First-principles data

According to MACE-MPA-0+D3(BJ) (machine-learned potential), BiLiBr4 (#12) has a shear modulus (Hill average) of 7.12 GPa, a Young's modulus (Hill average) of 18.07 GPa and a Poisson's ratio (Hill average) of 0.269. At the EAM (force field) level, AuNi3 (Pm-3m) shows a shear modulus (Hill average) of 49.66 GPa, a Young's modulus (Hill average) of 133.8 GPa, an elastic constant C11 of 182.9 GPa, an elastic constant C12 of 127.2 GPa, an elastic constant C44 of 73.11 GPa and a Poisson's ratio (Hill average) of 0.347. At the MACE-MPA-0+D3(BJ) (machine-learned potential) level, Sn2SSe3 (#156) shows a shear modulus (Hill average) of 17.77 GPa, a Young's modulus (Hill average) of 44.67 GPa, an elastic constant C11 of 98.27 GPa, an elastic constant C12 of 33.33 GPa, an elastic constant C13 of 8.56 GPa and an elastic constant C33 of 31.21 GPa. At the PET-OMat-S (machine-learned potential) level, Nb6CN5 (#10) shows a shear modulus (Hill average) of 102.7 GPa and a Young's modulus (Hill average) of 274.4 GPa.